At the r2SCAN+rVV10 level, the band of the O-H stretch of hydrogen-bonded OH bonded to Si (2 modes per cell) at the reacting site before the step O-H* + O-MoOCl3* → (O)2MoOCl2* + HCl (earlier: MoOCl4 binds at O-H and loses Cl as HCl) on amorphous SiO2 with 4.1 OH per nm² (1.5 nm² cell) (remark: not checked against measurements; one small patch, and a learned potential made the glass) shows an IR band intensity per simulation cell (electric field along the surface normal) of 140 km/mol.